BaMgGa (P-62m, No. 189) by DFT-r2SCAN -> plasma frequency 1.45 eV, rms Fermi velocity 2.49 ×10⁵ m/s, resistivity times mean free path 68.3 ×10⁻¹⁶ Ω m², lowest plasma frequency 1.36 eV, highest plasma frequency 1.62 eV, resistivity times mean free path along best axis 52.6 ×10⁻¹⁶ Ω m²
ZrFe6Ga6 (Immm, No. 71) by DFT-r2SCAN -> plasma frequency 2.92 eV, rms Fermi velocity 3.56 ×10⁵ m/s, resistivity times mean free path 22.9 ×10⁻¹⁶ Ω m², lowest plasma frequency 2.64 eV, highest plasma frequency 3.18 eV, resistivity times mean free path along best axis 21.6 ×10⁻¹⁶ Ω m²
Pd12Sn3Ge (P4/mmm, No. 123) by DFT-r2SCAN -> plasma frequency 1.86 eV, rms Fermi velocity 2.87 ×10⁵ m/s, resistivity times mean free path 50.2 ×10⁻¹⁶ Ω m², lowest plasma frequency 1.79 eV, highest plasma frequency 1.90 eV, resistivity times mean free path along best axis 49.6 ×10⁻¹⁶ Ω m²
Zr2MoGa (P4/mmm, No. 123) by DFT-r2SCAN -> plasma frequency 4.31 eV, rms Fermi velocity 5.07 ×10⁵ m/s, resistivity times mean free path 14.1 ×10⁻¹⁶ Ω m², lowest plasma frequency 3.66 eV, highest plasma frequency 5.37 eV, resistivity times mean free path along best axis 9.32 ×10⁻¹⁶ Ω m²
Sc3NiRh2Ga3 (P-62m, No. 189) by DFT-r2SCAN -> plasma frequency 3.60 eV, rms Fermi velocity 3.96 ×10⁵ m/s, resistivity times mean free path 16.9 ×10⁻¹⁶ Ω m², lowest plasma frequency 3.13 eV, highest plasma frequency 4.38 eV, resistivity times mean free path along best axis 13.2 ×10⁻¹⁶ Ω m²
Sc2MgPd (P4/mmm, No. 123) by DFT-r2SCAN -> plasma frequency 3.84 eV, rms Fermi velocity 3.90 ×10⁵ m/s, resistivity times mean free path 13.8 ×10⁻¹⁶ Ω m², lowest plasma frequency 3.43 eV, highest plasma frequency 4.56 eV, resistivity times mean free path along best axis 10.7 ×10⁻¹⁶ Ω m²
RhGa12Al6 (P-1, No. 2) by DFT-r2SCAN -> plasma frequency 5.13 eV, rms Fermi velocity 7.46 ×10⁵ m/s, resistivity times mean free path 15.1 ×10⁻¹⁶ Ω m², lowest plasma frequency 4.20 eV, highest plasma frequency 6.23 eV, resistivity times mean free path along best axis 11.0 ×10⁻¹⁶ Ω m²
Ti3CrMn4 (P4/mmm) by DFT-r2SCAN -> plasma frequency 4.16 eV, rms Fermi velocity 3.47 ×10⁵ m/s, resistivity times mean free path 10.6 ×10⁻¹⁶ Ω m², lowest plasma frequency 3.41 eV, highest plasma frequency 4.48 eV, resistivity times mean free path along best axis 8.98 ×10⁻¹⁶ Ω m²
Y5Pd2Te (I4/mcm, No. 140) by DFT-r2SCAN -> plasma frequency 2.05 eV, rms Fermi velocity 2.34 ×10⁵ m/s, resistivity times mean free path 29.4 ×10⁻¹⁶ Ω m², lowest plasma frequency 1.98 eV, highest plasma frequency 2.08 eV, resistivity times mean free path along best axis 27.9 ×10⁻¹⁶ Ω m²
Sr3Y3MgTe8 (R-3m) by r2SCAN+rVV10 -> plasma frequency 2.23 eV, rms Fermi velocity 5.25 ×10⁵ m/s, resistivity times mean free path 52.4 ×10⁻¹⁶ Ω m², lowest plasma frequency 2.12 eV, highest plasma frequency 2.28 eV, resistivity times mean free path along best axis 50.6 ×10⁻¹⁶ Ω m²
Hf2TiNi3PdAs4 (Pm) by DFT-r2SCAN -> plasma frequency 0.88 eV, rms Fermi velocity 2.19 ×10⁵ m/s, resistivity times mean free path 153 ×10⁻¹⁶ Ω m², lowest plasma frequency 0.66 eV, highest plasma frequency 1.08 eV, resistivity times mean free path along best axis 104 ×10⁻¹⁶ Ω m²
LuCoSi (Pnma, No. 62) by DFT-r2SCAN -> plasma frequency 2.55 eV, rms Fermi velocity 2.62 ×10⁵ m/s, resistivity times mean free path 21.0 ×10⁻¹⁶ Ω m², lowest plasma frequency 1.69 eV, highest plasma frequency 3.39 eV, resistivity times mean free path along best axis 11.5 ×10⁻¹⁶ Ω m²
Ti3Mn3SiAs2 (P-62m, No. 189) by DFT-r2SCAN -> plasma frequency 2.32 eV, rms Fermi velocity 2.60 ×10⁵ m/s, resistivity times mean free path 24.8 ×10⁻¹⁶ Ω m², lowest plasma frequency 1.99 eV, highest plasma frequency 2.87 eV, resistivity times mean free path along best axis 16.8 ×10⁻¹⁶ Ω m²
Ba2Mg2GeSi (P4mm, No. 99) by DFT-r2SCAN -> plasma frequency 1.19 eV, rms Fermi velocity 4.37 ×10⁵ m/s, resistivity times mean free path 160 ×10⁻¹⁶ Ω m², lowest plasma frequency 0.77 eV, highest plasma frequency 1.35 eV, resistivity times mean free path along best axis 131 ×10⁻¹⁶ Ω m²
FeCuSb (P4/nmm, No. 129) by DFT-r2SCAN -> plasma frequency 5.09 eV, rms Fermi velocity 6.39 ×10⁵ m/s, resistivity times mean free path 14.2 ×10⁻¹⁶ Ω m², lowest plasma frequency 3.96 eV, highest plasma frequency 5.57 eV, resistivity times mean free path along best axis 11.6 ×10⁻¹⁶ Ω m²
Co5RhGa6 (Cmmm) by DFT-r2SCAN -> plasma frequency 4.25 eV, rms Fermi velocity 5.43 ×10⁵ m/s, resistivity times mean free path 15.8 ×10⁻¹⁶ Ω m², lowest plasma frequency 3.28 eV, highest plasma frequency 4.84 eV, resistivity times mean free path along best axis 11.7 ×10⁻¹⁶ Ω m²